DFT results

Crystal; Space group; System; Method; Remark; Result
Ca2MgO6Te; C2/m, monoclinic; -; OFR2; -; hole effective mass (harmonic mean over directions) 1.813 m₀
MoSe4V; P-6m2, hexagonal; -; BEEF-vdW; -; magnetization M 0.2 μB/atom
AgCdHfZr; P4mm, tetragonal; -; PBEsol; -; "lowest Γ-point phonon frequency excluding acoustic modes (imaginary reported as negative) 88.84 1/cm; phonon-limited basal-plane resistivity at 300 K 20.82 micro-ohm cm; 300 K lattice-scattering resistivity along c 17.80 micro-ohm cm; electron-phonon interaction constant lambda 0.277; conduction-electron mean free path at 300 K 10.16 nm"
Ba2AuSb; R-3m; -; HSE06; -; computed lowest direct bandgap 1.360 eV
AsKLiNa; R3m, rhombohedral; -; PBEsol; -; "isotropic shear modulus μ (Hill approximation) 11.23 GPa; polycrystalline Young's modulus (Hill) 27.49 GPa; C11 48.72 GPa; C12 10.44 GPa; C13 5.17 GPa; C33 22.34 GPa"
BaAuO2; C2/m; -; r2SCAN+D4; -; "relative permittivity εr (electronic contribution, averaged over directions) 5.453; long-wavelength index of refraction (isotropic average) 2.335"
C2HfW2; Immm, orthorhombic; -; r2SCAN; without LO-TO splitting; ω_max(Γ) 681 1/cm
Ca4Pt; Pm-3m, cubic; on the lattice of Ca4Ni; PBEsol; -; electronic density of states near the Fermi level (within about 0.2 eV) 0.649 states/eV per atom
ordered KBr0.2I0.8; I4/mmm, tetragonal; -; r2SCAN; -; conduction-band effective mass 0.36 m₀
layered hexagonal MgMoN2; -; +2% uniaxial strain along [0001], other dimensions held; PBEsol; -; "E_strain 5.772 meV/atom; uniaxial normal stress (compression negative) 10.18 GPa"
stannite Cu2HgSnTe4; -; +0.75% shear strain between [110] and [001]; MACE-MPA-0 (machine-learned potential); -; lowest Γ-point phonon frequency excluding acoustic modes (imaginary reported as negative) 38.80 1/cm
ordered SrRu2SiAs0.5P0.5; Amm2, orthorhombic; -1% uniaxial strain along [010]; r2SCAN; -; "distance from phosphorus to the furthest atom in its first coordination sphere 2.304 angstrom; mean transverse strain ε_trans 0.281 %"
AsIrTe; Pmn21, orthorhombic; -; HSE03; -; computed energy gap 0.5 eV
Br6CsHgY; P312, trigonal; at 1 GPa; rMS-RPBEl; -; average volume per atom 41 A^3/atom
AcCuSeO6; P312; -; PBEsol; -; lowest Γ-point phonon frequency excluding acoustic modes (imaginary reported as negative) 103.1 1/cm
CaMg2NP; P4/mmm, tetragonal; -; MS2; -; conduction-band effective mass 0.09 m₀
CFO3RbSr; P-6m2, hexagonal; +2% biaxial strain in the (10-10) plane, other dimensions held; M06-SX; -; computed lowest direct bandgap 6.069 eV
Cl4K2Se; I4/mmm, tetragonal; -; PBEsol; -; formation energy from the elements -1.3 eV atom⁻¹
HfMoN6Zr4; P3m1, trigonal; -; r2SCAN; -; formation energy from the elements -1.6 eV atom⁻¹
Co2NiY3; P4/mmm, tetragonal; -; HSE06; -; computed energy gap 0.0 eV
V6CN2; P-31m; -; r2SCAN; -; "phonon-limited basal-plane resistivity at 300 K 34.98 micro-ohm cm; 300 K lattice-scattering resistivity along c 25.36 micro-ohm cm; electron-phonon interaction constant lambda 0.404; conduction-electron mean free path at 300 K 4.420 nm"
Br6Ca2Pb; C2/m, monoclinic; +1.2% biaxial strain in the (001) plane; r2SCAN+D3(BJ); -; "a-axis lattice constant 17.82 angstrom; cell parameter along the b axis 4.340 angstrom; lattice constant c 7.964 angstrom; ρ_calc 4.162 g/cm³; mean nearest-neighbour (NN) spacing 2.919 angstrom; shortest Br–X distance (X in the first shell) 2.902 angstrom"
As2PdPtSr2; Pc, monoclinic; -; PBEsol; -; lowest Γ-point phonon frequency excluding acoustic modes (imaginary reported as negative) 64.33 1/cm
In4P2AsSb; R3m; -; r2SCAN; doubtful; c-axis lattice thermal conductivity at 300 K 10.26 W/(m K)
PdTaTi2; P4/mmm, tetragonal; -; MACE-MPA-0 (machine-learned potential); -; "C44 62.83 GPa; Poisson's ratio (Voigt–Reuss–Hill average) 0.368"
ordered Cd0.8Hg0.2S0.8Te0.2; Imm2, orthorhombic; -1% biaxial strain in the (001) plane; PBEsol; without LO-TO splitting; ω_max(Γ) 276 1/cm
As2CuGa3Se2; P-4m2, tetragonal; -; PBEsol; -; formation energy from the elements -0.4 eV atom⁻¹
B2O6SnTi; R-3, rhombohedral; -0.8% biaxial strain in the (11-20) plane; HSE06; -; computed lowest direct bandgap 3.149 eV
ordered Hf0.5Ti0.5SiO4; I-4m2, tetragonal; -; PBEsol; -; formation energy from the elements -3.0 eV atom⁻¹
Ca3NbO4; P2/c, monoclinic; -; HSE06; -; electronic density of states near the Fermi level (within about 0.4 eV) 0.099 states/eV per atom
NiSeTe; P3m1, trigonal; -; OFR2; -; average volume per atom 20 A^3/atom
PtS2Se2Ti; P3m1, trigonal; -3% uniaxial strain along [1-100], other dimensions held; TM; -; electronic density of states near the Fermi level (within about 0.2 eV) 0.156 states/eV per atom